Simulation summary

We ran an independent-particle absorption spectrum (r2SCAN+rVV10, shifted to G0W0's gap) on hexagonal BaSn3O4 [P-62c] (gap: G0W0, wavelength: 589, thickness: 500) and found that its calculated height of the onset of absorption above the band gap is 0.01 eV, its refractive index at 589 nm is 2.40 and its birefringence at 589 nm is 0.078.
We ran an independent-particle absorption spectrum (r2SCAN, shifted to HSE06's gap) on cubic Gd2HgS4 [Fd-3m] (gap: HSE06, wavelength: 589, thickness: 500) and found that its calculated height of the onset of absorption above the band gap is 0.05 eV, its refractive index at 589 nm is 2.72 and its birefringence at 589 nm is 0.003.
When monoclinic KYSiS4 [P2_1] (gap: HSE06, wavelength: 589, thickness: 500) is calculated with an independent-particle absorption spectrum (r2SCAN, shifted to HSE06's gap), the calculated height of the onset of absorption above the band gap is 0.26 eV, the refractive index at 589 nm is 2.19 and the birefringence at 589 nm is 0.098.
We ran an independent-particle absorption spectrum (r2SCAN+rVV10, shifted to HSE06's gap) on Cu2GaAlTe4 [I-4] (gap: HSE06, wavelength: 589, thickness: 500) and found that its calculated height of the onset of absorption above the band gap is 0.19 eV, its refractive index at 589 nm is 3.64 and its birefringence at 589 nm is 0.042.
When wurtzite-stannite Cu2MgSiSe4 (gap: HSE06, wavelength: 589, thickness: 500) is calculated with an independent-particle absorption spectrum (r2SCAN+rVV10, shifted to HSE06's gap), the calculated height of the onset of absorption above the band gap is 0.20 eV, the refractive index at 589 nm is 2.80 and the birefringence at 589 nm is 0.078.
When monoclinic Ti16Sn8O47Se [Cm] (gap: own, wavelength: 589, thickness: 500) is calculated with r²SCAN, the calculated height of the onset of absorption above the band gap is 0.58 eV, the calculated Kane energy of the transition across the least direct gap is 0.01 eV, the refractive index at 589 nm is 2.51 and the birefringence at 589 nm is 0.197.
When rhombohedral Mg15SnB144N16 [R3m] (gap: HSE06, wavelength: 589, thickness: 500) is calculated with an independent-particle absorption spectrum (r2SCAN, shifted to HSE06's gap), the calculated height of the onset of absorption above the band gap is 0.42 eV, the refractive index at 589 nm is 2.90 and the birefringence at 589 nm is 0.014.
When orthorhombic BaYCuS3 [Cmcm] (gap: HSE06, wavelength: 589, thickness: 500) is calculated with an independent-particle absorption spectrum (r2SCAN, shifted to HSE06's gap), the calculated height of the onset of absorption above the band gap is 0.64 eV, the refractive index at 589 nm is 2.54 and the birefringence at 589 nm is 0.084.